We ran rMGGAC on a (10-10)-oriented film of Y3Pt2AuZn3 (about 13 Å thick, with lanthanum in place of the outermost yttrium) and found that its electronic density of states near the Fermi level (within about 0.2 eV) is 0.713 states/eV per atom.

We ran DFT-r2SCAN on the (110) face of Fe4Co3Pd [I41/amd] (thickness t = 8.1 Å) and found that its electronic density of states near the Fermi level (within about 0.2 eV) is 0.538 states/eV per atom, its spin polarization P close to the Fermi level is -43.56 % and its maximum spin magnetic moment on a single atom is 3.282 μB.

When PtPd4 [I4/m] is calculated with HSE12s, the electronic density of states near the Fermi level (within about 0.2 eV) is 1.327 states/eV per atom.

We ran r²SCAN+D3(BJ)-ATM on Pd2TeSe6 [P-31m] and found that its electronic density of states near the Fermi level (within about 0.2 eV) is 0.432 states/eV per atom.

When CaNiO3 [I4/mcm] is calculated with vdW-DF2, the electronic density of states near the Fermi level (within about 0.2 eV) is 1.152 states/eV per atom and the maximum spin magnetic moment on a single atom is 0.002 μB.

When the (0001) face of Mg2Sc2Ag3 [R-3m] (thickness t = 14.2 Å) is calculated with DFT-r2SCAN, the electronic density of states near the Fermi level (within about 0.2 eV) is 0.670 states/eV per atom.

When the (100) surface of ScRh2Si2 [I4/mmm] (3.9 Å film) is calculated with DFT (LDA), the electronic density of states near the Fermi level (within about 0.2 eV) is 0.729 states/eV per atom.

When the (010) face of Fe2Hf3Si4 [C2/m] (thickness t = 5.8 Å) is calculated with DFT-r2SCAN, the electronic density of states near the Fermi level (within about 0.2 eV) is 0.463 states/eV per atom, the spin polarization P close to the Fermi level is -8.46 % and the maximum spin magnetic moment on a single atom is 2.706 μB.

We ran DFT-HSE06 on the (11-20) face of Nb3WCN3 [P3m1] (thickness t = 4.4 Å) and found that its electronic density of states near the Fermi level (within about 0.2 eV) is 0.501 states/eV per atom.

When the (010) face of NbMo5 [C2/m] (thickness t = 6.7 Å) is calculated with DFT-HSE06 (remark: doubtful), the electronic density of states near the Fermi level (within about 0.2 eV) is 0.695 states/eV per atom.

We ran vdW-DF-cx on the (10-10) face of Zr2CoGa3 [P63/mmc] (thickness t = 13.5 Å) and found that its electronic density of states near the Fermi level (within about 0.2 eV) is 0.969 states/eV per atom.

When the (001) surface of Hf6MnZn5 [Immm] (13.7 Å film) is calculated with HISS, the electronic density of states near the Fermi level (within about 0.2 eV) is 0.494 states/eV per atom.